DFT results

In2Y6C (space group Fm-3m) / DFT-r2SCAN / bulk modulus 60 GPa
Pr2Cu2Sn3 (space group Cmcm) / DFT-r2SCAN / bulk modulus 76 GPa
AlGa2Er6 (space group Immm) / r2SCAN+rVV10 / bulk modulus 62 GPa
CuBiTe2 (space group Pnma) / r2SCAN+rVV10 / bulk modulus 42 GPa